Calculated properties

With r²SCAN on r²SCAN+rVV10 geometries, we obtain for a surface O atom (bonded to Hf, and to V of the adsorbate; 0.1 Å above the adsorbate-free surface's top heavy atom) beside the adsorbed product of the step O-H* + VOCl3 → O-VOCl2* + HCl on hydroxylated monoclinic HfO2(-111) surface (2.3 terminal OH/nm², 2.3 bridging OH/nm²) (adsorption density 0.76 nm⁻²) (remark: the product may have lower forms) a ground-state q_Bader(O) of -0.99 e and a Bader charge on O in the core-hole state, including the charge of the hole of -0.66 e.